Calculated properties

At the SevenNet-l3i5 (machine-learned potential) level, an O atom occupying a N lattice site (ON) (site 2 of 2) in trigonal Nb6CN2 (space group P312) (1 out of 6) shows a substitution energy of -0.09 eV.

At the r²SCAN+SOC level, a Pd atom occupying an Au lattice site (PdAu) in rhombohedral La6Ir2CoAu (space group R3) (1 out of 4) shows a density of states within about 0.4 eV of the Fermi level of 0.757 states/eV per atom.